Computed values

MgMnOSe (space group Pm), (010)-plane biaxial strain: -1%
functional: DFT-PBE
cell volume per atom: 15.2 A^3/atom

LaYPt4Si4 (space group P4mm)
functional: DFT-PBE
enthalpy of formation: -1.08 eV atom⁻¹

Zr6PdZn (space group Pm-3)
functional: DFT-PBE
remark: doubtful: it includes the strain energy of another functional's geometry
enthalpy of formation: -0.20 eV atom⁻¹

ZrO2 (space group P42/nmc), -1.2% biaxial strain in the (110) plane
functional: BLYP
remark: doubtful
hole effective mass (harmonic mean over directions): 1.537 m_e

titanium orthosilicate (TiSiO4) (space group Cmmm), (001)-plane biaxial strain: +0.8%
functional: DFT-PBE
lattice parameter along the a axis: 6.346 angstrom
lattice parameter b: 6.411 angstrom
c: 2.793 angstrom
ρ: 4.090 g/cc
mean nearest-neighbour distance: 1.845 angstrom
minimum first-shell distance around Ti: 1.927 angstrom

tin monosulfide (SnS), two-dimensional crystal
functional: DFT (LDA)
calculated direct gap Eg,dir: 1.283 eV

CdZn5S6 (space group P3m1), P = 1.5 GPa
functional: PBE+D3(BJ)
calculated direct gap Eg,dir: 1.929 eV

GaAlAsBi (space group I212121), +2% biaxial strain in the (001) plane, other dimensions held
functional: MACE-MPA-0 (machine-learned potential)
strain energy: 7.213 meV atom⁻¹
average in-plane stress (tensile positive): 1.957 GPa

MgZnO2 (space group P-4m2), (001) biaxial strain, ε∥ = -3%, ε⊥ = 0
functional: rigid-ion Morse (force field)
strain energy: 20.30 meV atom⁻¹
average in-plane stress (tensile positive): -9.793 GPa

Zr8C3N5 (space group Cm)
functional: RPBE
remark: doubtful: it includes the strain energy of another functional's geometry
enthalpy of formation: -1.35 eV atom⁻¹

monoclinic HfO2 (space group P21/c), +2% biaxial strain in the (001) plane
functional: DFT-PBEsol
hole effective mass (harmonic mean over directions): 2.268 m_e

PtSn2Nb2S10 (space group Cm)
functional: PET-OMAD-S+D3(BJ) (machine-learned potential)
min. optical phonon freq. at Γ (imag. as negative): 43.08 cm-1